Calculated properties

Formula & Space group & System & Theory & Remark & Result \\
\hline
RuRh₈ & - & thin film exposing the (100) face, parent-cubic {110} orientation, thickness of about 8 Å, with replacement of the outermost rhodium by gold & DFT (r2SCAN) & doubtful & density of states within about 0.2 eV of the Fermi level 1.314 states/eV per atom \\
ordered W₀.₅Mo₀.₅Ge & - & thin film exposing the (112̄0) face, ~10 Å thick, outermost Ge replaced by As & DFT (PBEsol) & - & density of states within about 0.2 eV of the Fermi level 0.681 states/eV per atom \\
ruthenium monoboride & - & thin film exposing the (112̄0) face, ~7 Å thick, outermost Ru replaced by Os & rev-vdW-DF2 & - & density of states within about 0.2 eV of the Fermi level 0.611 states/eV per atom \\
MgNiIn(010) surface & Pnma & 8.6 Å slab & DFT (PBEsol) & - & density of states within about 0.2 eV of the Fermi level 0.536 states/eV per atom \\
TiWCr2N2 & P4mm & (110) surface, 8.3 Å film & DFT (PBEsol) & - & density of states within about 0.2 eV of the Fermi level 0.465 states/eV per atom \\
Y2Cu6Al & P-3m1 & (11-20) surface, 10.7 Å film & SOGGA & - & density of states within about 0.2 eV of the Fermi level 0.615 states/eV per atom \\
Sc₅Pd₄Al & - & thin film exposing the (101) face, film thickness ~10 Å, {510}-oriented with respect to the parent cubic axes & DFT (r2SCAN) & - & density of states within about 0.2 eV of the Fermi level 0.708 states/eV per atom \\
Ba2In3Bi2 & - & (100) film, about 12 Å thick (on the ordered crystal's own axes), with As for the outermost Bi & DFT (LDA) & doubtful & density of states within about 0.2 eV of the Fermi level 0.412 states/eV per atom \\
Hf2TiTe6 & R-3 & - & HSE06+D3(BJ) & - & density of states within about 0.2 eV of the Fermi level 0.172 states/eV per atom \\
TiBi4 & P4/mcc & (100) surface, 13.9 Å film & DFT (PBEsol) & doubtful & density of states within about 0.2 eV of the Fermi level 0.945 states/eV per atom \\
Mg₂PdGa₃(101̄0) surface & P6₃/mmc & 13.6 Å slab & GAM & - & density of states within about 0.2 eV of the Fermi level 0.267 states/eV per atom \\
InSnBi(110) surface & F4̄3m & 5.2 Å slab & DFT (PBEsol) & - & density of states within about 0.2 eV of the Fermi level 0.435 states/eV per atom \\
RuIrCuAl(110) surface & P4mm & 6.1 Å slab & DFT (PBEsol) & - & density of states within about 0.2 eV of the Fermi level 1.024 states/eV per atom \\
Mn₂CrCGe(100) surface & I4/mcm & 10.4 Å slab & hybrid DFT (HSE06) & - & density of states within about 0.2 eV of the Fermi level 0.319 states/eV per atom; spin polarisation near the Fermi level -5.25 %; largest spin moment on one atom 3.256 μB \\
CaPd₂Sn(101̄0) surface & P6₃/mmc & 11.8 Å slab & DFT (r2SCAN) & - & density of states within about 0.2 eV of the Fermi level 0.524 states/eV per atom \\
Ti₂VC₃(100) surface & I4/mmm & 7.5 Å slab & DFT (PBEsol) & - & density of states within about 0.2 eV of the Fermi level 0.370 states/eV per atom \\
TaVN(112̄0) surface & P3m1 & 6.0 Å slab & optPBE-vdW & - & density of states within about 0.2 eV of the Fermi level 0.907 states/eV per atom \\
Zr₃CoNi₂Al₃(101̄0) surface & P6̄2m & 5.9 Å slab & DFT (PBEsol) & - & density of states within about 0.2 eV of the Fermi level 1.026 states/eV per atom \\
ZrTi3Te8 & R-3m & sheet, 1 layer & DFT (r2SCAN) & doubtful & density of states within about 0.2 eV of the Fermi level 0.291 states/eV per atom \\
Sc2RuAl3 & P63/mmc & (10-10) surface, 9.1 Å film & r²SCAN+SOC & - & density of states within about 0.2 eV of the Fermi level 0.725 states/eV per atom \\
Ca₂Sc₂Sb₂P(100) surface & I4/mmm & 7.2 Å slab & DFT (PBEsol) & - & density of states within about 0.2 eV of the Fermi level 0.736 states/eV per atom \\
Zr₂TaGe₆ & C222 & - & HISS & - & density of states within about 0.2 eV of the Fermi level 0.230 states/eV per atom \\
CaY₂Zn₂ & - & thin film exposing the (100) face, slab thickness of about 12 Å, indexed in the ordered cell, Y atoms nearest the surface replaced with Er & DFT (PBEsol) & - & density of states within about 0.2 eV of the Fermi level 1.825 states/eV per atom; spin polarisation near the Fermi level -46.44 %; largest spin moment on one atom 2.376 μB \\
La₃IrAu(110) surface & Cmcm & 11.9 Å slab & DFT (r2SCAN) & - & density of states within about 0.2 eV of the Fermi level 0.930 states/eV per atom \\
MgLaNiAl & - & thin film exposing the (110) face, approximately 8 Å thick, indexed in the unit cell of the ordered structure & N12-SX & - & density of states within about 0.2 eV of the Fermi level 0.408 states/eV per atom \\
Pt₂Al(100) surface & Pnma & 10.8 Å slab & DFT (PBEsol) & - & density of states within about 0.2 eV of the Fermi level 0.407 states/eV per atom \\
Pt₃Ag₂(0001) surface & P3̄m1 & 11.8 Å slab & SOGGA & - & density of states within about 0.2 eV of the Fermi level 0.698 states/eV per atom \\
Ba₄PoI₄(001) surface & C2/m & 10.4 Å slab & DFT (PBEsol) & - & density of states within about 0.2 eV of the Fermi level 0.433 states/eV per atom \\
Mn₂Fe₅Co(112̄0) surface & P3m1 & 4.9 Å slab & HISS & doubtful: the cells may differ in a second way, such as a distortion that only some of them made, so their differences needn't come from the stated change & density of states within about 0.2 eV of the Fermi level 0.156 states/eV per atom; spin polarisation near the Fermi level 40.03 %; largest spin moment on one atom 4.064 μB \\
alpha-triniobium octabromide & - & 2D slab, 1 ML & MGGAC & - & density of states within about 0.2 eV of the Fermi level 0.507 states/eV per atom \\
ZrIn3 & I4/mmm & (100) surface, 6.3 Å film & hybrid DFT (HSE06) & doubtful & density of states within about 0.2 eV of the Fermi level 0.542 states/eV per atom \\
CaCuAl(100) surface & Pnma & 14.0 Å slab & DFT (r2SCAN) & - & density of states within about 0.2 eV of the Fermi level 0.402 states/eV per atom \\